Calculated properties

orthorhombic Nb2CuAl (Pmmm) / WC / formation energy -0.13 eV per atom
fluorite-type Al2Cu (Fm-3m) / DFT-PBEsol / density of states within about 0.2 eV of the Fermi level 0.280 states/eV per atom / mean Fermi velocity 11.49 10⁵ m/s
tetragonal YInN2 (P4/nmm) / PET-MAD-S 1.6 (machine-learned potential) / lowest optical phonon at the zone centre (negative if imaginary) 95.89 cm⁻¹
jacobsite (manganous ferrite) / PBE+U / magnetic moment 0.71 μB per atom; vs lab value: saturation moment per atom 0.657 μB (spinel)
L10-ordered MnGa / DFT-PBEsol / density of states within about 0.2 eV of the Fermi level 0.464 states/eV per atom / mean Fermi velocity 5.217 10⁵ m/s / spin polarisation near the Fermi level -25.65 % / largest spin moment on one atom 2.429 μB
orthorhombic GaB2Sb2P (Amm2) / SCAN / calculated band gap 0.00 eV
Si5Ge3 (P-43m), at 1.5 GPa / Tersoff (force field) / volume 20.6 Å³ per atom
CsCrP2Se7 (C2), at 1.5 GPa / DFT-PBE / magnetic moment 0.27 μB per atom
cubic IrCoAl2 (Fm-3m), under uniaxial strain of +1% in the [111] direction / DFT-PBEsol / lattice constant a 5.858 Å / density 10.08 g/cm³ / mean distance to the nearest neighbour 2.529 Å / shortest distance from Al to its first shell of neighbours 2.528 Å / longest distance from Al to its first shell of neighbours 2.564 Å / mean transverse strain -0.239 %
rhombohedral PbHgS2 (R-3m), at 4 GPa / PET-OMAD-S (machine-learned potential) / lowest optical phonon at the zone centre (negative if imaginary) 65.74 cm⁻¹
trigonal LaSc3O6 (P3m1) / DFT-PBEsol / formation energy -3.41 eV per atom
orthorhombic VNbO4 (Cmmm) / DFT-PBEsol / formation energy -2.59 eV per atom